| Compound | Space group | System | Method | Remark | Result | lab value |
|---|---|---|---|---|---|---|
| Ba3Hf3Sb5P | Cm | - | optPBE-vdW | - | near-Fermi-level density of states (DOS, window half-width ≈ 0.4 eV) 0.289 states/eV per atom; mixing energy relative to BaHfP2 and BaHfSb2 in the R-3m structure 15.04 meV per atom | - |
| Mn3Ir | Pm-3m | - | PBEsol | - | near-Fermi-level density of states (DOS, window half-width ≈ 0.2 eV) 1.407 states/eV per atom; average band velocity magnitude at EF 3.512 10⁵ m/s; near-EF spin polarization 7.73 %; largest single-site spin moment (m_max) 0.417 μ_B | Mn3Ir (L12 (AuCu3 type), Pm-3m): ordered moment 2.6 μB (for Mn) |
| Na2PtI6 | R-3 | +3% uniaxial strain along [11-20], other dimensions held | PET-OMat-S+D3(BJ) (machine-learned potential) | without LO-TO splitting | highest-frequency Γ mode without LO–TO splitting 172 cm⁻¹ | - |
| Cs3PS3 | R3m | - | PBEsol | - | calculated Eg 2.32 eV | - |
| MgZnO2 | P4/mmm | - | r²SCAN0 | - | calculated Eg 4.67 eV | Mg0.5Zn0.5O (alloy): band gap 4.5 eV (film) |
| Nb3SeTe8 | C2/m | - | r2SCAN | - | near-Fermi-level density of states (DOS, window half-width ≈ 0.4 eV) 0.636 states/eV per atom | - |
| Sc2CuAgSe4 | Cm | at 1.5 GPa | MS-B86bl | - | cell volume per atom 21.9 Å^3/atom | - |
| Mn2InGa | P4/mmm | - | HISS | - | magnetic moment per atom 2.18 μB/atom | - |
| HfMgAl2 | P4/mmm | - | HSE06 | - | c13 55.99 GPa; c33 181.6 GPa; c44 79.58 GPa; Poisson's ratio (Hill) 0.190; polycrystalline longitudinal elastic wave velocity vl 5.692 km/s; polycrystalline shear wave velocity 3.521 km/s | - |
| ZrPtGeSi | Pmn2_1 | - | PET-OMat-S (machine-learned potential) | - | formation energy per atom -0.62 eV atom⁻¹ | - |
| Ca3MgO | Pm-3m | on the lattice of Ba3MgO | HISS | - | calculated Eg 0.00 eV | - |
| LiCa4B3N6 | Im-3m | - | HSE06 | - | calculated direct band gap 4.174 eV | - |
| Cd3ZnSe3Te | Cm | - | r²SCAN0 | - | calculated Eg 2.26 eV | - |
| InAl2N3 | P3m1 | - | SOGGA11 | - | cell volume per atom 12.0 Å^3/atom | - |
| Ge5Si2C | Cmm2 | at 4 GPa | HSE06 | - | lowest zone-center optical phonon frequency (negative if imaginary) 91.13 cm⁻¹ | - |
| Sc3Hf2ZrNi6 | C2/m | - | PET-OMat-S (machine-learned potential) | - | incompressibility 124 GPa | - |